{"formula": "aqueous-phase Si–H scission by OH⁻ in the SiH(SiH3)(OH)-H cluster model of Si", "case": "3 extra explicit H2O, [etchant] = 1 M, associative alternative to the lowest pathway found", "xc": "ωB97M-V/C-PCM//B3LYP-D4", "remark": "this method missed its lab check", "Gibbs energy of activation at 25 °C taken as the largest increase from the reactants or any preceding minimum [kJ/mol]": 49.6}
{"formula": "bare Ag(111)", "case": "ordered monolayer of the amine C8H19N (R-NH2 → RNH2*, R = octyl), 5.56 molecules per nm², 2 per cell", "xc": "optB88-vdW on rev-vdW-DF2 geometries", "remark": "this kind of calculation missed its lab check; such changes were mostly too negative; noisy by about 0.05 eV; not every molecule is bonded to the surface", "WF shift vs. uncoated substrate [eV]": -1.77}
{"formula": "the reaction ZrBr2* → ZrBr* + Br* on Al-terminated D023-ZrAl3(110)", "xc": "rev-vdW-DF2", "remark": "this method puts whole depositions too far uphill", "ΔE_rxn (species adsorbed separately) [eV]": 0.09}
{"formula": "4H-SiC", "sg": "P63mc", "case": "Sc on Si's site next to interstitial C, on the quasi-cubic site of Si, net spin 0 μB at charge -1 and 1 μB at charge -2", "xc": "HISS + one-dimensional multiphonon theory with HSE06 coupling", "remark": "such values missed their lab check badly, and real capture can be far faster", "direct multiphonon electron capture cross-section at 300 K, charge state -1 [cm²]": 2.7e-16}
{"formula": "V_N–2H complex near the Al2O3/GaN(0001) interface", "case": "depth 4.1 Å in the GaN, Ga-polar (0001) face against Al2O3, interface 1", "xc": "HSE", "remark": "one site in one model; not checked against measurements", "energy to remove 2 H atoms to the free-atom limit, Fermi level at the GaN midgap [eV]": 4.33, "binding energy relative to 2 atomic H (positive if bound), E_F = E_VBM + E_g of GaN [eV]": 3.99}
{"formula": "wurtzite gallium mononitride", "sg": "P63mc, #186", "case": "(Fe_{Ga} + Sc_{Ga}) complex, charge +1, spin 2, about C1 symmetry, nucleus: Sc with 4 N at 2.04 to 2.13 Å, part of the defect, 3.2 Å from the atom with the most spin", "xc": "PBEsol on HSE06 geometries", "remark": "transition-metal guests' couplings missed their lab check", "⁴⁵Sc isotropic hfc constant [MHz]": 5.59, "b(⁴⁵Sc) (where A_∥ = a + 2b) [MHz]": 0.73}
{"formula": "magnesium monoxide", "sg": "Fm-3m, #225", "case": "S_{O} center, charge +1, spin 1/2, about D2h symmetry, nucleus: O with 6 Mg at 2.11 to 2.18 Å, 2.92 Å from the atom with the most spin, mean of 2 alike", "xc": "HSE", "oxygen-17 hyperfine interaction tensor eigenvalue closest to zero [MHz]": 2.71, "¹⁷O HFC principal value A_ii (second largest in magnitude) [MHz]": 2.79, "largest-magnitude principal value of the ¹⁷O hyperfine tensor [MHz]": -66.1, "core correction A_1c to the ¹⁷O Fermi-contact hyperfine coupling [MHz]": 19.5}
{"formula": "the reaction AlH3(N(CH3)3)* → AlH3* + N(CH3)3* on Al-terminated Al3Ta(110) precovered with 7.2 Cl per nm²", "case": "1.4 nm² cell", "xc": "RPBE//rev-vdW-DF2", "remark": "the surface itself rearranges; an adsorbed state may be short-lived; the layer has a lower arrangement that the search missed; may include a further rebuilding of the surface; further bonds break past the saddle", "activation energy from the adsorbed reactant [eV]": 0.81}
{"formula": "a C dangling bond (backed by three Si, a C adatom on the hollow site) near the interface of SiO2 on the polar faces of 4H-SiC (model 3)", "case": "0.5 Å into the amorphous SiO2 from interface 1, the Si face, (0001), of 4H-SiC against SiO2, total charge 0, reaction: C• + H2 → C-H + H", "xc": "HISS", "remark": "one path at one site in one model; the products have a lower arrangement; the same calculation in HSE06 missed its lab check", "activation energy for the reverse reaction, E_a,r [eV]": 0.53}
{"formula": "Mo monomer on Al(111) with a quarter of the first-layer atoms replaced by Ag", "xc": "r²SCAN+rVV10", "remark": "the adatom is metastable, as it's lower once it enters or rearranges the surface; functionals disagree on its spin; the added element's arrangement is assumed", "energy change upon incorporation by exchange with a surface atom [eV]": -2.979}
{"formula": "an extra Ni atom in amorphous SiO2 of ordinary density, built by bond switching", "case": "charge +2, mean over cells' lowest sites", "xc": "r²SCAN", "remark": "the glass is a bond-switching model", "Bader charge of Ni [e]": 1.35, "total spin magnetic moment [Bohr magnetons]": 2}
{"formula": "crystalline GaSb (F-43m) containing 6.25 S_Sb impurities per hundred Sb sites (1.1×10²¹ cm⁻³)", "case": "regular array of uncharged dopant atoms, r2SCAN+rVV10-optimized cell of the undoped host, spin-orbit effects omitted", "xc": "r²SCAN", "remark": "the same calculation in HSE06 missed its lab check", "computed energy gap change due to doping, between the band edges of host character [eV]": -0.314}